Calculated properties

Within B3LYP-D4/C-PCM, the intermediate in the aqueous cleavage of the Ge-Ge bond of Ge(GeH3)(OH)2-GeH3 (a cluster model of germanium) by water (6 further explicit waters, in pure water, direct path with no adduct; at this point: with the bond broken and a new group on the center) is found to have a Ge–Ge distance to the leaving group of 4.179 angstrom.